DFT results

Compound  System  Method  Remark  Result
breakdown of CCCC already adsorbed on Si-terminated NiSi2(111) into CCC* and adsorbed C  -  harmonic transition-state theory on RPBE//rev-vdW-DF2  the surface itself rearranges; a much lower path may exist  log10 of the rate constant of the forward reaction in s⁻¹ at 200 °C -8.8; log10 of the rate constant of the forward reaction in s⁻¹ at 300 °C -4.8; log10 of the rate constant of the forward reaction in s⁻¹ at 400 °C -2.1
surface reaction Al(CH3)3Cl_ads → Al(CH3)2Cl_ads + CH3_ads at the Al/Ni-terminated (110) surface of NiAl  -  harmonic transition-state theory on RPBE//rev-vdW-DF2  -  log10 of the rate constant of the forward reaction in s⁻¹ at 200 °C 12.0; log10 of the rate constant of the forward reaction in s⁻¹ at 300 °C 12.3; log10 of the rate constant of the forward reaction in s⁻¹ at 400 °C 12.5; lg(k_rev/s⁻¹) at 300 °C, site-normalised, unit coverages 10.7
elementary step SiClN(C(CH3)(NCH3))(CH3)* → SiN(C(CH3)(NCH3))(CH3)* + Cl* on CoSi(100) with mixed Co/Si termination  -  harmonic transition-state theory on RPBE//rev-vdW-DF2  -  log10 of the rate constant of the forward reaction in s⁻¹ at 200 °C 9.2; log10 of the rate constant of the forward reaction in s⁻¹ at 300 °C 9.9; log10 of the rate constant of the forward reaction in s⁻¹ at 400 °C 10.4; lg(k_rev/s⁻¹) at 300 °C, site-normalised, unit coverages 13.1
reaction Ru(acac)3* + H* → Ru(acac)2* + Hacac* on Ru(10-11)  Hacac: acetylacetone (enol), acac: acetylacetonate  harmonic transition-state theory on r²SCAN+rVV10//rev-vdW-DF2  the same calculation in rev-vdW-DF2 missed its lab check on barriers; close to its periodic image, so may depend on the cell's size; the saddle is only one stage's, and another may be higher; the barrier may be far too high, as the path may not begin at the reactant's lowest pose; DFT didn't follow the whole path  200 °C forward rate constant per site at unit coverages, log10(k/s⁻¹) -8.8; 300 °C forward rate constant per site at unit coverages, log10(k/s⁻¹) -4.8; 400 °C forward rate constant per site at unit coverages, log10(k/s⁻¹) -2.0; lg(k_rev/s⁻¹) at 300 °C, site-normalised, unit coverages -2.3
dissociation of adsorbed CH3C into adsorbed CH2C and H on Mo(110)  -  harmonic transition-state theory on r²SCAN+rVV10//rev-vdW-DF2  the same calculation in rev-vdW-DF2 missed its lab check on barriers  log10 of the rate constant of the forward reaction in s⁻¹ at 200 °C 7.9; log10 of the rate constant of the forward reaction in s⁻¹ at 300 °C 8.7; log10 of the rate constant of the forward reaction in s⁻¹ at 400 °C 9.3; lg(k_rev/s⁻¹) at 300 °C, site-normalised, unit coverages 6.5
*IrCl(CO)3 + *H → *Ir(CO)3 + *HCl on Ir(111)  -  harmonic transition-state theory on RPBE//rev-vdW-DF2  -  200 °C forward rate constant per site at unit coverages, log10(k/s⁻¹) 3.9; 300 °C forward rate constant per site at unit coverages, log10(k/s⁻¹) 5.6; 400 °C forward rate constant per site at unit coverages, log10(k/s⁻¹) 6.8; lg(k_rev/s⁻¹) at 300 °C, site-normalised, unit coverages 8.8
SiBrCl* decomposition to SiBr* + Cl* on the Si termination of C49-TiSi2(021) in the a < c < b cell setting  -  harmonic transition-state theory on r²SCAN+rVV10//rev-vdW-DF2  the same calculation in rev-vdW-DF2 missed its lab check on barriers  log10 of the rate constant of the forward reaction in s⁻¹ at 200 °C 6.1; log10 of the rate constant of the forward reaction in s⁻¹ at 300 °C 7.1; log10 of the rate constant of the forward reaction in s⁻¹ at 400 °C 7.9; lg(k_rev/s⁻¹) at 300 °C, site-normalised, unit coverages 0.7
surface reaction CHCN_ads → CH_ads + CN_ads at the N/Ti-terminated (100) surface of TiN  -  harmonic transition-state theory on optB88-vdW//rev-vdW-DF2  the same calculation in rev-vdW-DF2 missed its lab check on barriers  log10 of the rate constant of the forward reaction in s⁻¹ at 200 °C -9.8; log10 of the rate constant of the forward reaction in s⁻¹ at 300 °C -5.7; log10 of the rate constant of the forward reaction in s⁻¹ at 400 °C -2.9; lg(k_rev/s⁻¹) at 300 °C, site-normalised, unit coverages 4.0
the reaction Ta(Cp)* → Ta* + (Cp)* on Al-terminated Al3Ta(110)  -  harmonic transition-state theory on rev-vdW-DF2  this method missed its lab check on barriers  log10 of the rate constant of the forward reaction in s⁻¹ at 200 °C -14.4; log10 of the rate constant of the forward reaction in s⁻¹ at 300 °C -9.6; log10 of the rate constant of the forward reaction in s⁻¹ at 400 °C -6.2; lg(k_rev/s⁻¹) at 300 °C, site-normalised, unit coverages 8.1
the reaction Al(N(CH3)2)F2* → Al(N(CH3)2)F* + F* on Al-terminated RuAl(100)  -  harmonic transition-state theory on rev-vdW-DF2  this method missed its lab check on barriers  log10 of the rate constant of the forward reaction in s⁻¹ at 200 °C 1.4; log10 of the rate constant of the forward reaction in s⁻¹ at 300 °C 3.4; log10 of the rate constant of the forward reaction in s⁻¹ at 400 °C 4.8; lg(k_rev/s⁻¹) at 300 °C, site-normalised, unit coverages 8.8; log10 of the reactive sticking probability at 300 °C 0.0
O–P bond scission of PO* to O* + P* over the Al/Sc termination of Al3Sc(111)  -  harmonic transition-state theory on rev-vdW-DF2  this method missed its lab check on barriers; the saddle has no imaginary mode on a rigid slab  log10 of the rate constant of the forward reaction in s⁻¹ at 200 °C 10.4; log10 of the rate constant of the forward reaction in s⁻¹ at 300 °C 10.9; log10 of the rate constant of the forward reaction in s⁻¹ at 400 °C 11.3; lg(k_rev/s⁻¹) at 300 °C, site-normalised, unit coverages -6.6
the reaction SiFN(CH3)2* → N(CH3)2* + SiF* on Si-terminated Mo3Si(110)  -  harmonic transition-state theory on rev-vdW-DF2  this method missed its lab check on barriers  log10 of the rate constant of the forward reaction in s⁻¹ at 200 °C 6.1; log10 of the rate constant of the forward reaction in s⁻¹ at 300 °C 7.5; log10 of the rate constant of the forward reaction in s⁻¹ at 400 °C 8.5; lg(k_rev/s⁻¹) at 300 °C, site-normalised, unit coverages 10.2
reaction Mo(cyclo[CCHCHCHCHCH])* → Mo* + cyclo[CCHCHCHCHCH]* on Si-terminated hexagonal MoSi2(10-11)  -  harmonic transition-state theory on rev-vdW-DF2  this method missed its lab check on barriers; the saddle has no imaginary mode on a rigid slab  log10 of the rate constant of the forward reaction in s⁻¹ at 200 °C -5.7; log10 of the rate constant of the forward reaction in s⁻¹ at 300 °C -2.2; log10 of the rate constant of the forward reaction in s⁻¹ at 400 °C 0.2; lg(k_rev/s⁻¹) at 300 °C, site-normalised, unit coverages 8.2
dissociation of adsorbed WOCl3 into adsorbed WOCl2 and Cl on W(110)  -  harmonic transition-state theory on rev-vdW-DF2  this method missed its lab check on barriers; further bonds break past the saddle  log10 of the rate constant of the forward reaction in s⁻¹ at 200 °C 10.4; log10 of the rate constant of the forward reaction in s⁻¹ at 300 °C 10.8; log10 of the rate constant of the forward reaction in s⁻¹ at 400 °C 11.1; lg(k_rev/s⁻¹) at 300 °C, site-normalised, unit coverages 7.3
the reaction CHCHCH* → CHCHC* + H* on Hf/N-terminated HfN(100)  -  harmonic transition-state theory on rev-vdW-DF2  this method missed its lab check on barriers; the program warned about an electronic state; a much lower path may exist  log10 of the rate constant of the forward reaction in s⁻¹ at 200 °C -1.9; log10 of the rate constant of the forward reaction in s⁻¹ at 300 °C 0.7; log10 of the rate constant of the forward reaction in s⁻¹ at 400 °C 2.5; lg(k_rev/s⁻¹) at 300 °C, site-normalised, unit coverages 4.9
reaction Cu(acac)2* → Cu(acac)* + acac* on Al-terminated θ-CuAl2(001) precovered with 3.8 CH3 per nm²  1.83 nm² cell, acac: acetylacetonate  harmonic transition-state theory on RPBE//rev-vdW-DF2  the surface itself rearranges; it may split as it lands; the barrier may be far too high, as the path may not begin at the reactant's lowest pose; the layer rearranges into a higher form than its reference, and a lower one may exist; the search may have missed a lower arrangement of the layer; an earlier saddle may be higher; may be too fast, as any rise to the separated fragments isn't counted  log10 of the rate constant of the forward reaction in s⁻¹ at 200 °C 8.1; log10 of the rate constant of the forward reaction in s⁻¹ at 300 °C 9.0; log10 of the rate constant of the forward reaction in s⁻¹ at 400 °C 9.6